First-principles data

shorted capacitor of monoclinic (P21/c) Hf0.5Zr0.5O2 (001) between Si-ended CoSi2(001) electrodes, 8 cation planes thick, ordered alloy, clamped to the polar phase's lattice, twofold axis a along the polar phase's long axis, fluorite-type CoSi2 strained to fit the film, abrupt single-domain model / LDA on r2SCAN+rVV10 geometries (remark: not checked against measurements; the electrode is strained by up to 5.1%) / energy relative to the same capacitor with the film in the polar phase: -19 meV per formula unit / part of the energy relative to the polar capacitor that comes from the two interfaces and the field: 0.21 J/m²